monoclinic Mg2CoZnCu2 [C2/m]
functional: HISS
bulk modulus: 99 GPa

triclinic Al2Sn4O11 [P-1]
functional: rVV10
bulk modulus: 131 GPa

Mg2Sc6NO [Fm-3m]
functional: DFT (PBEsol)
bulk modulus: 93 GPa

cubic CoZn [Pm-3m]
functional: DFT-LDA
bulk modulus: 199 GPa

Y2NiZn [Amm2]
functional: SevenNet-l3i5 (machine-learned potential)
bulk modulus: 64 GPa

rhombohedral SrMgSe2 [R-3m]
functional: DFT (PBEsol)
bulk modulus: 54 GPa

CsLiS [P63/mmc]
functional: DFT (PBEsol)
bulk modulus: 27 GPa

monoclinic SnHg6S3Te4 [Cm]
functional: PET-MAD-S 1.6 (machine-learned potential)
bulk modulus: 18 GPa

trigonal Y3LuO6 [P3m1]
functional: DFT (PBEsol)
bulk modulus: 154 GPa

MnPt4 [I4/m]
functional: SevenNet-l3i5 (machine-learned potential)
remark: not the ground state
bulk modulus: 213 GPa

hexagonal CaAgP [P63/mmc]
functional: PET-OMAD-S (machine-learned potential)
bulk modulus: 66 GPa

cubic ScCu4Ga [F-43m]
functional: DFT (PBEsol)
bulk modulus: 135 GPa